First-principles data

In4Se3S [P3m1]; PBE+D3(BJ); CBM effective mass 0.09 m₀
PtZrS4 [P2/m], uniaxially strained by +2% along [010]; PBE+D3(BJ) (remark: doubtful: the result may have an error that comes from the set-up or the analysis); CBM effective mass 0.43 m₀